Calculated properties

According to r²SCAN (four layers), O on Ag(111) under +6.5% strain has an oxygen adsorption energy (θ = 1/4 ML) of -0.87 eV and a work function change at 1/4 ML of 1 eV.

According to r²SCAN (on a learned potential's structure, mesh ang: 32), a Σ3 (110) twist boundary in molybdenum with sulfur replacing the host atom at the large-volume site has a segregation energy normalized by the number of defects of -0.98 eV and a grain boundary energy of -0.0400 J m⁻².

At the PET-MAD (a learned potential) level, the P diffusion step along Si³⁺-O-Si³⁺ in SiO2/Si(001) interface model B (across site 6, Si-O-Si bond angle of 137°) shows a ΔEf referenced to the same atom in the Si crystal of 4.55 eV.

At the DFT-r2SCAN level, substitutional Al on Si site 1 (2 Ge and 2 Si neighbors) in layer 3 of the a-Ti0.50(Si,Ge)0.50/Si0.5Ge0.5 interface (sample 2) shows a ΔV on dopant incorporation of -2.47 Å^3, an energy retained once the dopant has been removed of 0.00074 eV and an abs(ΔV) remaining after removal of the dopant of 0.24 Å^3.

According to the mean of r²SCAN and BEEF-vdW, oxygen adsorbed on Ru(0001) after dosing 2 L O2 at 200 K has an adsorption energy E_ads of the final O adatoms of -2.26 eV and an average E_ads of O of -2.53 eV.

At the DFT-r2SCAN level, a Σ = 3 (112) boundary in tungsten with P_W at the site of small free volume shows a segregation energy normalized by the number of defects of -1.05 eV, a grain boundary energy of -0.52 J m⁻² and a volume expansion per unit boundary area of 1.05 Å.

At the r²SCAN (on a learned potential's structure, mesh ang: 32, spin orbit: True) level, structure II of the Σ27(552) boundary in tungsten co-substituted with fluorine on the loose site and hydrogen on the tight site shows a segregation energy normalized by the number of defects of -0.78 eV.

According to CCSD(T) at the basis limit, SiH2 insertion into H3C-SiH2CH3 has an insertion activation energy ΔE‡ of 43.78 kJ mol⁻¹ and a ΔrE of -215.76 kJ mol⁻¹.